First-principles data

crystal; space group; case; functional; transition level ε(3−/4−) measured from the VBM [eV]; transition level ε(3−/4−) measured down from the CBM [eV]
AgTeO3; P21/m; Te vacancy; HSE06; 2.64; 0.05